Calculated properties

DFT (r2SCAN) predicts that a neutral phosphorus vacancy in Nb2CP (No. 194) (32-atom supercell) has a mean radial shift ⟨Δr⟩ of the defect's first neighbours (negative if inward) of 0.038 Å and a maximum displacement of a host atom from its unrelaxed position of 0.051 Å.
PBE0@PBE predicts that a (0001)-oriented rhombohedral In2O3 surface (9.8 Å thick) has an ionization potential (IP) of 8.01 eV. Experiment gives In2O3 (Ia-3) an ionisation energy of 8.15 eV.
DFT (LDA) gives a neutral H interstitial in perovskite RbMnF3 (Pm-3m) (30-atom cell) a total spin moment m_s of the cell of 1 μ_B and a largest on-site spin moment of 4.784 μ_B.
r2SCAN0+D4 gives a (010)-oriented MgCdZn2O4 surface (No. 38) (8.0 Å thick) an ionization potential (IP) of 6.14 eV.
DFT-PBEsol gives titanium-site hafnium in TiNiSi2 (No. 47) (1 out of 8) a substitution energy E_sub of 0.42 eV.
mBJ predicts that oxygen-site nitrogen (next to 2 Sn) in Ba2ZrSnO6 (No. 123) (16.7% N-doped) has a total spin moment m_s of the cell of 1 μ_B and a largest on-site spin moment of 0.727 μ_B.
DFT-PBEsol predicts that KLaFeTaO6 (No. 99) (remark: not the ground state) has a unit cell dimension a of 3.920 Å and a lattice parameter c of 7.924 Å.
PBE+D3(BJ) gives Bi2O2ClBr (No. 11) a ΔH_f of -1.35 eV/atom.
DFT (r2SCAN) gives a neutral oxygen vacancy (site 1 of 3) in LiCr3O8 (No. 58) (48-atom supercell, referenced to the pure elements) (remark: not the ground state; doubtful) a formation energy E_f of 3.94 eV.
SevenNet-l3i5 (machine-learned potential) predicts that GeSi2C2Sn (No. 44) has a ΔH_f of 0.17 eV/atom.
DFT (r2SCAN) predicts that Ga substituting for Si in Pd2SiGe (Pmc21) (1 in 8) (remark: doubtful: it includes the strain energy of another functional's geometry) has a substitution energy E_sub of -0.53 eV.
WC gives a (11-20)-oriented rhombohedral Bi surface (9.2 Å thick) (remark: doubtful: it includes the strain energy of another functional's geometry) a γ_surf of 0.41 J/m^2. Experiment gives Bi (phase not stated) a mean surface energy of 0.55 J/m² (523 K, approximate value).
DFT-PBEsol gives a (11-20)-oriented HfZrCN surface (No. 160) (4.9 Å thick) (remark: doubtful) a DOS within ~0.2 eV of E_F of 0.457 states/eV per atom.
HSE06@PBE gives a (110)-oriented cubic AlP surface (9.7 Å thick) an ionization potential (IP) of 6.19 eV.
DFT-PBEsol gives a (111)-oriented vacancy-ordered double perovskite Cs2TiCl6 surface (17.6 Å thick) a mean nearest-neighbour (NN) spacing of 2.613 Å, a separation of the film's two opposite outermost atomic planes of 14.55 Å and a shortest interatomic contact of 2.330 Å.
LAK predicts that a neutral Be-on-Si antisite in chalcopyrite BeSiN2 (I-42d) (32-atom cell) has a calculated maximum bandgap in the neighbourhood of the Fermi energy of 4.537 eV and a calculated energy of the lowest unoccupied state relative to the highest occupied state of 0.000 eV.